Q: What does PBEsol + Landauer transport give for hcp Ru asymmetric 77° GB (9 -5 -4 -3)/(-3 8 -5 -7) with interstitial O (site ranked 3 of 116 by stability with a machine-learned interatomic potential (1 = most stable), 1.09 solute atoms/nm²) (remark: the same calculation in r2SCAN missed its lab check on pure metals' clean boundaries)?
A: The solute-induced increase in specific grain boundary resistance is 0.052 fΩ m², the areal resistance is 0.758 fΩ m², the mean electron reflection probability for incidence from the (9 -5 -4 -3) grain is 52.8 %, the mean electron reflection probability for incidence from the (-3 8 -5 -7) grain is 56.3 % and the Landauer conductance per unit cross-sectional area is 0.7197 ×10¹⁵ S/m².

Task: estimate the rev-vdW-DF2 result for atomic Si adsorbed on Si-terminated MnP-type RhSi(011) (axes b < a < c) (remark: this method missed its lab check).
Answer: ΔE_f [SiH4(g)/H2(g) reference] -0.57 eV

Q: What does PBE0-D3(BJ) give for the gas-phase reaction CoI(CO)4 → CoI(CO)3 + CO?
A: The reactant Co-C distance to the leaving group is 1.805 Å, the total Mayer-Wiberg bond order to the leaving ligand is 0.62, the relaxed force constant of the cleaved bond, before cleavage is 209 N/m, the q_Bader(LG), reactant (LG = leaving group) is -0.09 e and the electronic dissociation energy with fragments kept at their geometries in the reactant is 164 kJ mol⁻¹.

Q: What does rev-vdW-DF2 give for CH2CC(C)CHCHC* → CH2CCCHCHC* + C* on Ni/Si-terminated NiSi(111)?
A: The stretched C–C distance of the dissociating bond in the transition state is 2.27 Å, the imaginary frequency of the transition state (magnitude, rigid slab) is 222 cm-1, the net QTAIM charge on the adsorbate in the transition state is -4.53 e and the ZPVE correction to the forward barrier height is -0.07 eV.

Q: What does DFT-r2SCAN give for SiO2 (space group P3121) (α-quartz structure, in tension along [2-1-10], other stresses relaxed) (remark: past the first instability in r2SCAN)?
A: The interatomic distance of the most elongated Si-O neighbor pair at 35% strain in tension is 1.824 Å and the interatomic distance of the most elongated Si-O neighbor pair at 36.2% strain in tension is 1.854 Å.

Task: estimate the ωB97M-V with measured sublimation enthalpies and rev-vdW-DF2's formation energy of the solid result for the reaction IrH(PF3)4(g) + 5 AlH3(N(CH3)3)(g) → IrAl(s) + 4 AlF3(g) + 5 N(CH3)3(g) + 2 H2(g) + 4 PH3(g) (remark: this method missed its lab check).
Answer: enthalpy of reaction at 298 K -8.02 eV

Q: What does DFT-r2SCAN give for Ta-for-Al substitution at the Σ5 (310)[001] symmetric tilt grain boundary in RuAl of CsCl type (one solute per 0.84 nm² of GB, occupying the most loosely packed Al site) (remark: not checked against measurements)?
A: The impurity segregation energy with respect to a substitutional lattice site in bulk RuAl (negative if bound) is 0.74 eV.

Task: estimate the ωB97M-V//r²SCAN+rVV10 result for HfCl4 adsorbed on a full inhibitor layer of pyridine (bound by pyridine + H* → C5H6N*; 1.4 per nm²), less one molecule per cell, on a-TiO2 with a surface OH coverage of 4.1 per nm² (supercell area of 1.46 nm²) (remark: not checked against measurements; one patch of a glass that a learned potential made).
Answer: ΔE_ads for the molecularly adsorbed state (negative = stable) -2.53 eV

Q: What does r²SCAN+rVV10 give for vacancy-compensated Ca-doped wurtzite GaN (Ca on 12.5% of cation sites, vacancies on 4.17% of N sites) (cell and ions relaxed to zero stress, one Ga42Ca6N46 SQS cell, single ferroelectric domain) (remark: the gap is narrow, which makes responses unsure)?
A: The piezoelectric tensor component e33 at fixed internal coordinates is -0.66 C/m², the internal-strain part of the piezoelectric stress constant e33 is 1.98 C/m² and the clamped-ion C33 is 386 GPa.

Q: What does DFT-r2SCAN give for a Ga atom (neighbours O at 1.83, 1.83 and 1.86 Å; nearest metal In at 2.78 Å; 1.79 Å from the defect) with the most spin in its sphere at an O vacancy (charge +1; the missing O was bonded to 1 In, 1 Ga and 2 Zn; nearest metals Ga at 1.8 Å, In at 2.0 Å, Zn at 2.6 Å, Zn at 2.8 Å and Zn at 2.9 Å) in amorphous indium gallium zinc oxide with an atomic ratio of In:Ga:Zn = 3:1:2 (remark: not checked against measurements; a learned potential made the glass; the structure isn't a minimum in HSE06; this method's Ga and In couplings were 30 to 70% too small in two measured radicals; the isotropic part lacks core polarization; this form is never the stable one in HSE06)?
A: The isotropic component of the ⁶⁹Ga hyperfine coupling tensor is 1287 MHz, the ⁶⁹Ga hyperfine tensor eigenvalue closest to zero is 1222 MHz, the principal ⁶⁹Ga HFCC (middle in magnitude) is 1225 MHz and the ⁶⁹Ga hyperfine tensor eigenvalue of greatest magnitude is 1412 MHz.

Task: estimate the r²SCAN molecular dynamics result for one impact of a neutral 8 eV He atom on clean W(100) surface (target at 0 K, bombarded at normal incidence, line of incidence 1.86 and 1.99 Å from two W atoms in the top surface plane, depth zero at the highest host atom, negative on the vacuum side) (remark: one trajectory, not a mean).
Answer: potential energy change ΔV at 102.7 fs along the trajectory 0.77 eV

Q: What does r²SCAN with semicore states give for a Ga atom (bonded to 4 O at 1.81 to 1.92 Å) in amorphous indium gallium zinc oxide with an atomic ratio of In:Ga:Zn = 1:3:2 (quenched sample no. 1, free of defects) (remark: such values missed their lab check; a learned potential made the glass)?
A: The ⁷¹Ga QCC (C_Q) is -15.4 MHz.

Q: What does RPBE//rev-vdW-DF2 give for CH3CCH* → CH2CCH* + H* on the Si-terminated TaSi2(10-12) surface (remark: not checked against measurements; the surface itself rearranges)?
A: The ΔE of reaction with adsorbates at infinite separation is 0.45 eV.

Q: What does ωB97M-V/C-PCM//B3LYP-D4 give for the aqueous cleavage of the Ga-O bond of [Ga(OH)3-OSi(OH)3]⁻ (a cluster model of a silicate of Ga) by HF with H3O⁺ (3 additional explicit water molecules, 1 M preassociated etchant, incoming ligand binds to the metal first) (remark: this method missed its lab check; the change with temperature is unreliable; the metal has fewer neighbors than in many solids, so may react far more easily than its film; the metal may hold too few waters; ωB97M-V's barriers on metals are below measured ones; forms with a further bridge, which can be much lower, were left out)?
A: The log10 of the per-bond transition state theory rate in s⁻¹ at 80 °C with 1 M preformed etchant complex is 8.1.

Task: estimate the ωB97X-D3(BJ) result for gaseous HfCp(NMe2) (name: (cyclopentadienyl)(dimethylamido)hafnium).
Answer: q_Hirshfeld(Hf) 0.33 e, Cp ligand charge (Hirshfeld) -0.12 e and dimethylamido ligand charge (Hirshfeld) -0.21 e

Task: estimate the r²SCAN with HSE06 band edges result for Be on Ga's site in ZnInGaO4 (space group R3m) (with the pure elements as reservoirs) (remark: not checked against measurements).
Answer: midgap formation energy 0.84 eV and favoured charge state with the Fermi energy at the middle of the band gap -1 e